Computed values

At the RPBE-D3//r2SCAN+rVV10 level, Si(OEt)4 adsorbed on bare In0.5Ga0.5As(110) (coverage 0.51 per nm², intact) (remark: the same calculation in r2SCAN+rVV10 missed its lab check; the alloy is an ordered stand-in) shows an electronic adsorption energy ΔE_ads, exothermic negative of -0.98 eV. At the harmonic transition-state theory on r2SCAN+rVV10//rev-vdW-DF2 level, the reaction HI* → H* + I* on Ir(111) precovered with 1.9 (Cp) per nm² (surface cell area 1.61 nm²) (remark: the same calculation in rev-vdW-DF2 missed its lab check on clean surfaces' barriers; the layer has a lower arrangement that the search missed; counts from the reactant's rearranged layer; the top may be too high, as its layer is in a higher form than the reactant's; the saddle is mainly another motion than the bond's breaking) shows a log10 of the reverse rate coefficient in s⁻¹ per surface site at 300 °C, for unit coverages of the reacting species of -6.6. According to r²SCAN, an O atom (bonded to 3 Ga; 2.73 Å from the defect) at an O vacancy (charge 0; the missing O was bonded to 1 Ga and 2 Zn; nearest metals Zn at 1.3 Å, Ga at 1.6 Å, Zn at 2.2 Å, Zn at 3.4 Å and Ga at 3.4 Å) in amorphous gallium-zinc oxide (1:2 Ga:Zn) (remark: such values missed their lab check; a learned potential made the glass) has a ¹⁷O QCC (C_Q) of 4.91 MHz and a quadrupole asymmetry parameter η of 0.50. According to HSE06, oxygen vacancy in amorphous In–Al–Zn–O (In:Al:Zn = 3:1:2) (electron chemical potential at the CBM, ½O₂ as the reservoir) (remark: a learned potential made the glass; not checked against measurements; some of its traps are shallow in r2SCAN, and may ionise in a larger cell) has a std. dev. of formation energy over sites, q = 0 of 0.83 eV. At the harmonic transition-state theory on r2SCAN+rVV10//rev-vdW-DF2 level, the reaction COOH* → CO* + OH* on Al-terminated D023-ZrAl3(110) (remark: the same calculation in rev-vdW-DF2 missed its lab check on barriers) shows a 200 °C forward rate constant, log10(k/s⁻¹) of 3.6, a 300 °C forward rate constant, log10(k/s⁻¹) of 5.2, a 400 °C forward rate constant, log10(k/s⁻¹) of 6.4 and a log10 of the reverse rate coefficient in s⁻¹ per surface site at 300 °C, for unit coverages of the reacting species of -3.0. According to ωB97M-V without VV10//ωB97X-D3(BJ), gaseous Cu(dmae)2 (name: bis(2-dimethylaminoethoxo)copper) has an electric dipole moment of 0.09 D. According to HSE06 on r2SCAN geometries, a Zn atom (bonded to 4 O; 2.82 Å from the defect) at an O vacancy holding two H (charge 0; as two H on metals; the missing O was bonded to 1 Ga and 2 Zn; nearest metals Ga at 1.8 Å, Zn at 2.0 Å, Zn at 2.1 Å, Zn at 2.8 Å and Zn at 3.7 Å) in amorphous Ga-Zn oxide (Ga:Zn = 1:1) (remark: such values missed their lab check; a learned potential made the glass) has a ⁶⁷Zn C_Q of 27.2 MHz. At the r2SCAN+rVV10 level, a single Ge adatom on bare GaN(10-10) (remark: a lower site may have been missed) shows a minimum adatom–N distance at the TS of the lowest-barrier hop of 1.90 angstrom, a height above the topmost atom of the clean surface at the saddle point of the lowest-barrier hop of 1.62 angstrom, a Bader charge at the saddle point of the lowest-barrier hop of 0.51 e and a magnitude of the adatom's Hirshfeld magnetic moment (spin only) at the easiest hop's transition state of 0.08 μ_B. According to binary-encounter-Bethe (BEB) theory on G0W0 levels//ωB97X-D3(BJ), gaseous AuO (name: gold monoxide) (remark: not checked against measurements) has a rate coefficient for ionization by electron impact (Maxwell–Boltzmann distribution, k_BT_e = 2 eV) of 2.1e-16 m³/s, a rate coefficient for ionization by electron impact (Maxwell–Boltzmann distribution, k_BT_e = 3 eV) of 1.8e-15 m³/s, a rate coefficient for ionization by electron impact (Maxwell–Boltzmann distribution, k_BT_e = 5 eV) of 1.2e-14 m³/s and a rate coefficient for ionization by electron impact (Maxwell–Boltzmann distribution, k_BT_e = 10 eV) of 5.8e-14 m³/s. At the HSE06 on r2SCAN geometries level, a Zn atom (bonded to 4 O; to 5 O without the defect; 3.47 Å from the defect) at interstitial H (charge -1; as a hydroxyl; nearest metals Zn at 2.2 Å, Zn at 2.2 Å, Zn at 2.6 Å, In at 2.7 Å and In at 2.9 Å) in amorphous indium-zinc oxide (1:2 In:Zn) (remark: such values missed their lab check; a learned potential made the glass; it may ionize in a larger cell; metals trap two of the electrons, and in HSE06 such forms are almost never as stable as charge +1) shows a ⁶⁷Zn C_Q of 15.4 MHz. According to PBEsol ΔSCF on HSE06 geometries, a Si atom (bonded to 3 C at 1.84 to 1.87 Å and 1 O at 1.85 Å; bonded to the added O; 3.3 Å into the 4H-SiC from the interface at the Si face (0001) of 4H-SiC) at a regular C-C bond with added O (charge +2; 0.9 Å into the 4H-SiC from the interface at the Si face (0001) of 4H-SiC) in a stack of SiO₂/4H-SiC (polar faces, model 4) (remark: atoms' shifts narrowly missed their lab check; one small model of the interface; atoms move off their sites; the passivant doesn't stay bonded at the defect; a bond of the stack has broken; the named bond stays whole, and another breaks; the frozen core made Si's shifts 12% too large in test molecules) has a Si 2p binding energy shift with respect to the average in the interior of defect-free 4H-SiC of 1.78 eV, an initial-state contribution to the Si 2p core-level shift relative to the mean line position inside defect-free 4H-SiC of 1.69 eV and a Si 2p final-state shift with respect to the mean line in the interior of pristine 4H-SiC of 0.09 eV. According to LAK on r2SCAN geometries, B-doped InGaZnO₄ (R3m, 6.25% of Zn sites, 7.7×10²⁰ cm⁻³) (gallium and zinc occupying different crystal layers, neutral dopant superlattice, r2SCAN cell parameters of the undoped host, site symmetry m (Cs), SOC excluded) (remark: not checked against measurements; another form is close in energy, and other methods may prefer it) has a change in VBM energy due to doping, with the host atom cores as reference of -0.030 eV, an unfolded spectral weight of the valence band maximum of 79 %, a B contribution to the valence band maximum of 0.0 %, a CBM energy of the doped crystal relative to the pristine CBM, after alignment at the host cores of -0.044 eV, a conduction-band-edge spectral weight after doping of 98 % and an atom-projected weight of B at the conduction band edge EC of 0.3 %. According to r2SCAN molecular dynamics, the recoil ejection of Si(NH2) from the surface of rearranged form of α-cristobalite SiO2(101) with NH2 (single trajectory, recoil energy 25.7 eV, whole Si(NH₂) group kicked along the outward surface normal, 3 Si–O bonds to the surface, group's Si atom 2.35 Å below the topmost atom, 1.63 nm² cell, 0 K) has a vertical displacement of Si(NH₂) at 5.1 fs of 0.530 angstrom, a vertical displacement of Si(NH₂) at 10.35 fs of 1.02 angstrom, a vertical displacement of Si(NH₂) at 16.9 fs of 1.53 angstrom, a vertical displacement of Si(NH₂) at 24.75 fs of 2.04 angstrom, a vertical displacement of Si(NH₂) at 33.48 fs of 2.53 angstrom and a vertical displacement of Si(NH₂) at 43.61 fs of 3.04 angstrom. At the r²SCAN level, Mg on Hf's site next to a vacancy of O in monoclinic HfO2 [P21/c] (on the O site with 3 Hf neighbours at a mean 2.08 Å, net spin 0 μB at charge 0 and 1 μB at charge -1, in a metastable form at charge 0) (remark: this method missed its lab check) shows a charge-state transition level (0/-) referenced to the VBM of 3.60 eV and a charge-state transition level (0/-) under the CBM of 0.98 eV. According to DD-r2SCAN, arsenic-site oxygen neighboring an aluminum monovacancy in cubic AlAs (most stable configuration of each charge state) (remark: not checked against measurements) has a relaxation volume in charge state -2 with the Fermi level at the valence band maximum of -32.9 Å^3, a relaxation volume ΔV_rel of the -2 charge state, Fermi energy at the conduction band edge of -27.0 Å^3, a formation energy shift per percent of tensile biaxial (001) strain, q = -2, at EF = EV of 168 meV/%, a minimum ∂E_form/∂ε over orientations, uniaxial tension along [110] with lateral relaxation, charge state -2, Fermi level at Ev of 52 meV/% and a maximum strain derivative of the defect formation energy over orientations, uniaxial tension along [110], charge state -2, Fermi level at the VBM of 113 meV/%. At the r2SCAN+rVV10 on rev-vdW-DF2 geometries level, an ordered monolayer of the carboxylic acid C5H10O2 (R-COOH → RCOO* + H*, R = butyl, H* on a surface anion) on bare rutile GeO2(110) (4.2 molecules per nm², 3 per cell) (remark: not checked against measurements; sensitive to the slab's thickness; protons moved, so the layer isn't quite the equation's product) shows a ΔE_rxn per molecule (vs uncoated surface + gas, negative if favourable) of -2.31 eV. According to rev-vdW-DF2, the reaction SiF* → F* + Si* on Si-terminated NbSi2(10-12) precovered with 13.7 Si per nm² (surface cell area 1.53 nm²) (remark: the layer has a lower arrangement that the search missed; the surface itself rearranges) has a d(F–Si) at the transition state for the bond being cleaved of 2.01 angstrom, a TS imaginary mode frequency with a frozen slab (absolute value) of 178 cm^-1, a q_Bader(ads) at the TS of -0.64 e and a ZPE correction to the forward barrier of -0.04 eV. At the DD-PBE0 on HSE06 geometries level, oxygen-site carbon neighboring zirconium-site yttrium in ordered Hf₀.₅Zr₀.₅O₂ [Pc, No. 7] (polar orthorhombic phase, Hf and Zr in alternate (001) planes, charge +2, spin 1/2, on the O site with 2 Hf and 2 Zr at a mean 2.19 Å, about C1 symmetry, nucleus: Hf with 7 O at 2.03 to 2.27 Å, 3.23 Å from the atom with the most spin) shows a net unpaired spin inside the atomic Voronoi polyhedron of 0.012 electrons. According to rev-vdW-DF2, Co/Si-terminated CoSi₂(110) with adsorbed CH₂C(CH)NCCHN has a q_Bader(ads) of -3.50 e, a ΔΦ upon adsorption (1 adsorbate per 1.21 nm²) of -0.52 eV and a highest harmonic wavenumber of the adsorbate of 3044 cm^-1. At the LAK on r2SCAN geometries level, an O atom (bonded to 2 In and 2 Zn; 3.98 Å from the defect) at two interstitial H from a split H2 (charge 0; as one H on metal and a hydroxyl; the metals nearest to either H are In at 1.7 Å, Zn at 2.4 Å, Zn at 2.4 Å, In at 2.8 Å and Zn at 3.4 Å) in low-density a-InGaZnO₄ (ρ = 4.75 g/cm³) (remark: such values missed their lab check; a learned potential made the glass; the structure isn't a minimum in HSE06) shows a ¹⁷O QCC (C_Q) of -1.44 MHz. At the HISS level, a Ge vacancy near the interface of SiO2 on Si0.75Ge0.25(110) strained to Si (6.8 Å into the Si0.75Ge0.25 from interface 1, at a site bonded to 1 Ge + 3 Si, Fermi level at the VBM of Si0.75Ge0.25, against Ge) (remark: one site in one model; a nearby site is lower; a lower state of another sort isn't counted; not checked against measurements) shows a formation energy for a defect charge of 0 of 4.29 eV and a formation energy for a defect charge of -1 of 4.94 eV. At the rev-vdW-DF2 level, the 2D heterojunction of monolayer MoSe₂ and polar α-In₂Se₃-structured monolayer In₂S₃ (MoSe₂ (2×2) rotated 30° on the four-coordinate face of the polar monolayer (√3×√3), the latter strained to match and polarized toward the interface) (remark: not checked against measurements) shows an electric potential of the vacuum above relative to the vacuum below of 1.468 V. At the PBEsol level, (La, Li) co-doped rutile TiO₂ (2 Ti-site La and 2 interstitial Li in 8 f.u.) (stress-free P1 phase, most stable arrangement tested, ideal rutile frame with a ≤ b, single-domain state at fixed strain and 0 K) (remark: the same calculation in r2SCAN+rVV10 missed its lab check; the rutile cell is partly reconstructed; undoped rutile TiO2 comes out much too soft) shows a smallest principal value of the zero-frequency dielectric tensor of 14.9, an intermediate principal static dielectric constant of 20.2 and a largest principal component of the total (electronic + ionic) static dielectric tensor of 30.3. At the HSE06 level, oxygen-site nitrogen neighboring aluminum-site yttrium in α-Al₂O₃ (most stable configuration of each charge state) (remark: the pair may not be bound; not checked against measurements) shows a charge-state transition level (0/-) referenced to the VBM of 3.28 eV, a dε(0/-1)/dP, referenced to the VBM of 7 meV/GPa and a ∂(E_CBM − ε(0/-1))/∂P of 44 meV/GPa. At the PBEsol level, the Co_n cluster (n = 2) on Si(100)-(2×1) precovered with one OH + H pair per dimer, all OH on a single side of the dimer row (best structure found, including reacted configurations) (remark: the same calculation in r2SCAN+rVV10 missed its lab check; an atom lies within the surface; it reacts with the surface, and a lower structure may well be missing) shows a binding energy per atom relative to isolated adatoms (positive = bound) of -0.49 eV, an E_form per atom (vs. bulk metal) of 1.15 eV and an Eb = (E_slab + n E_atom − E_cluster/slab)/n of 4.67 eV. At the HSE06 level, Be on Si's site next to Be on Si's site in 4H-SiC [P63mc] (in its lowest form at each charge) (remark: the pair may not be bound; not checked against measurements) shows a charge-state transition level (-/2-) referenced to the VBM of 0.88 eV, a dε(-1/-2)/dP, referenced to the VBM of -2 meV/GPa and a ∂(E_CBM − ε(-1/-2))/∂P of 5 meV/GPa. According to transition-state theory on PBEsol with r2SCAN+rVV10's prefactor, an individual Mn adatom at the Ag(111) B-step with triangular microfacets (remark: the same calculation in r2SCAN+rVV10 missed its lab check on barriers; only a scale, as the barrier is under 3 kT) has a terrace hopping rate per path at 25 °C of 2.5e+11 s⁻¹, a terrace hopping rate per path at 100 °C of 3.7e+11 s⁻¹, a terrace hopping rate per path at 250 °C of 5.7e+11 s⁻¹ and a terrace hopping rate per path at 400 °C of 7.2e+11 s⁻¹. According to r2SCAN on r2SCAN+rVV10 geometries, the reaction Si-O + H2 → Si-H + H-O of one molecule with one Si-O bond in amorphous-phase Zn₂SiO₄ (mean of representative bonds, n = 3) (remark: the same calculation in r2SCAN+rVV10 missed its lab check on reaction energies; a learned potential made the glass; the search is unsure in glasses with a metal; reducing the cations instead may be far more favourable; many such bonds gave no path; at some sites the attacked bond doesn't fully break) has a reaction energy relative to the gas-phase molecule and the pristine glass (negative = exothermic) of 1.27 eV. According to ωB97X-D3(BJ), the entrance-channel complex of the gas-phase PtF₆ + Al(CH₃)₂Cl → PtClF₅ + Al(CH₃)₂F exchange reaction (2S+1 = 3) has a ΔS with respect to the free reactants at 298 K and 1 bar of -143.6 J/(mol K), a r_F–Al (extra reactant–reactant bond) of 1.93 angstrom, a F-Al Mayer bond order (extra bond between the reactants) of 0.48, a net Hirshfeld charge on the first reactant moiety of -0.19 e and a sum of atomic spin populations over the first reactant of 1.01. At the PW6B95-D3(BJ)//ωB97X-D3(BJ) level, the reactant complex (RC) for the abstraction Ta(CH₃O)₅(g) + Cl(g) → Ta(CH₃O)₄(HCHO)(g) + HCl(g) (spin-1/2 state) (remark: not checked against measurements) shows an enthalpy relative to the separated reactants at 298 K of -97.8 kJ mol⁻¹. According to harmonic transition-state theory on r2SCAN+rVV10//rev-vdW-DF2, the reaction SiHCl3* → SiHCl2* + Cl* on Co/Si-terminated CoSi(100) precovered with 1.3 iPr-amd per nm² (1.56 nm² cell, iPr-amd: N,N'-diisopropylacetamidinate) (remark: the same calculation in rev-vdW-DF2 missed its lab check on clean surfaces' barriers; any barrier to entering the layer is left out; the saddle is mainly another motion than the bond's breaking; the slab's lower magnetic state isn't used) has a base-10 logarithm of the reaction probability per incident gas molecule at 300 °C, if not blocked by the layer of -0.6. According to PW6B95-D3(BJ)//ωB97X-D3(BJ), the reactant complex of the gas-phase abstraction Rh(EtCp)(chd) + F → Rh(cyclo[C(CHCH3)CHCHCHCH])(chd) + HF (doublet; chd: 1,3-cyclohexadiene) (remark: not checked against measurements) has an enthalpy relative to the separated reactants at 298 K of -240.1 kJ mol⁻¹.